- ML MoS<sub>2</sub>, one impact of a neutral 5 eV O atom, incident along the normal, aimed at a point 0.1 Å from the highest Mo atom, on a line that passes 1.77 Å from S at the top and 1.80 Å from S at the top, slab at 0 K: r2SCAN+rVV10 on r2SCAN geometries (remark: not checked against measurements; one trajectory, not a mean) lasting energy change (of the relaxed slab holding the O and whatever left it, at rest, over the untouched slab and the free projectile) -3.35 eV
- amorphous InGaZnO4 with 6.9 OH per nm², reaction O-H* + ZrCl4 → O-ZrCl3* + HCl (first ligand exchange), 1.16 nm² cell: HSE06-D3(BJ)//r2SCAN+rVV10 (remark: not checked against measurements; includes a rearrangement of the surface; one patch of a glass that a learned potential made; other bonds change too) adsorption energy before reaction (negative if bound) -3.15 eV
- HfZrO<sub>4</sub> (HZO) (#7), Fe replacing Hf (Fe<sub>Hf</sub>), spin-polarized, total moment 6 μB at charge state 0 and 5 μB at charge state -1: r2SCAN meta-GGA (remark: the same atoms are lower as another defect; the spin is unsure; from an extrapolated curve; such values missed their lab check) relaxation energy (charge 0, from the geometry of charge -1) 0.72 eV, Huang Rhys factor (charge 0, from the geometry of charge -1) 20
- hydroxylated α-Al<sub>2</sub>O<sub>3</sub> (0001) facet with bridge-bonded OH at a surface concentration of 15.3/nm², C atom (in C3H8HfN; bonded to 3 H and N) of the adsorbed product of the step O-H* + (O)2Hf(NEtMe)2* → (O)3Hf(NEtMe)* + HNEtMe (earlier: Hf(NEtMe)4 binds at O-H and loses NEtMe as HNEtMe, then the grafted group loses NEtMe as HNEtMe to another O-H), θ = 0.73 nm⁻²: PBEsol ΔSCF on r2SCAN+rVV10 geometries (remark: not checked against measurements; the product may have lower forms) core-level C 1s binding-energy shift (relative to C bonded to 3 H and N in gaseous Hf(NEtMe)4, a mean over 4 such atoms) -1.02 eV